{"compound": "Rb2VCl4Br2", "space_group": "I4/mmm", "system": "(101) surface, 11.5 Å film", "method": "r²SCAN", "total magnetic moment per atom [μB per atom]": 0.11}
{"compound": "monoclinic RbAgHgSe2(010) surface", "space_group": "C2/m", "system": "8.8 Å thin film", "method": "PBEsol", "E_surf [J/m2]": 0.21}
{"compound": "CoCuIn2", "space_group": "P6/mmm", "system": "Mg substituting for In (next to 6 Cu), 1 in 18", "method": "r²SCAN", "ΔE_sub [eV]": -0.12}
{"compound": "tetragonal BaSr2Zn", "space_group": "P4/mmm", "method": "MACE-MPA-0 (machine-learned potential)", "cell volume per atom [A^3/atom]": 43.2}
{"compound": "β-FeSi2", "system": "point defect Na_Fe (site 2 of 2), sublattice concentration 1/16", "method": "r²SCAN", "lattice parameter a [Å]": 10.02, "b [Å]": 7.730, "c [Å]": 7.783, "average bond length at the dopant site (8 nearest neighbors) [Å]": 2.623, "ΔV_atom/V_atom [%]": 2.740}
{"compound": "monoclinic Zr2TiGeO8", "space_group": "P2", "system": "point defect Sb_Ge, sublattice concentration 1/4", "method": "LDA", "calculated width of the largest electronic gap close to EF [eV]": 2.536, "calculated energy of the lowest unoccupied state relative to the highest occupied state [eV]": 0.101}
{"compound": "tetragonal ScRu2Ga2(100) surface", "space_group": "P4/mbm", "system": "3.5 Å thin film", "method": "r²SCAN", "E_surf [J/m2]": 1.84}
{"compound": "TlMnAlF6", "space_group": "P312", "system": "S substituting for F, 1 in 18", "method": "LDA", "net magnetic moment of the simulation cell (spin only) [Bohr magnetons]": 14, "largest atomic spin magnetic moment [Bohr magnetons]": 4.856}